DFT results

- orthorhombic MgHf6Zr intermetallic (Amm2): r2SCAN partial DOS of Hf 5d states at EF per eV and Hf atom 0.55, partial DOS of Zr 4d states at EF per eV and Zr atom 0.75
- rhombohedral Y3ZrAl8 intermetallic (R3m): r2SCAN DOS at EF 0.37 per eV per atom
- orthorhombic NSc4Te3 (Cmmm): r2SCAN resistivity–mean free path product along the worst axis 46.7 ×10⁻¹⁶ Ω m², degree of transport spin polarisation -4 %
- triclinic C22H12N6NiS4 (P-1): r2SCAN+rVV10 conduction-band density-of-states effective mass 3.3 m_e, effective conduction band density of states (300 K) 1.5e+20 cm^-3, E(next same-spin CB) − E(lowest CB) 0.21 eV, hole effective mass 2.4 m_e, hole density-of-states effective mass 3.2 m_e, valence-band effective DOS at room temperature 1.5e+20 cm^-3
- Al2Cr4Se9 (P-3c1): r2SCAN formation energy from the elements -0.85 eV/atom
- tetragonal titanium tin oxide TiSnO3 (I4/m): r2SCAN+rVV10 NN Ti–O separation 1.79 Å, NN Sn–O separation 2.11 Å
- monoclinic SSc2Se2 (C2/m): r2SCAN ΔE(VB1–VB2) 0.09 eV
- hexagonal Mg3Ir intermetallic (P63cm): r2SCAN NN Mg–Ir separation 2.64 Å
- tetragonal Ti2InGa intermetallic (P4/mmm): r2SCAN NN In–Ga separation 2.88 Å, Ti–Ti nearest-neighbor distance 2.88 Å
- tetragonal scandium niobium germanide ScNbGe (I4/mmm): r2SCAN shear modulus G 38.9 GPa, elastic modulus 105 GPa, Poisson's ratio 0.35, ρ 6.18 g cm⁻³, hydrostatic bulk modulus 119 GPa, universal elastic anisotropy (AU) 20
- monoclinic potassium indium selenide KIn5Se8 (C2/m): r2SCAN+rVV10 n(K 3p) per atom summed over filled states 6.0, occupied K 3p band centre relative to the VBM -13.81 eV, n(In 5s) per atom summed over filled states 1.0, occupied In 5s band centre relative to the VBM -5.59 eV, n(In 5p) per atom summed over filled states 1.6, n(Se 4p) per atom summed over filled states 4.6
- rhombohedral Ag2O6TeTi (R3): r2SCAN n(Te 5p) per atom summed over filled states 1.2, occupied Te 5p band centre relative to the VBM -6.28 eV, n(O 2p) per atom summed over filled states 5.0, occupied O 2p band centre relative to the VBM -3.48 eV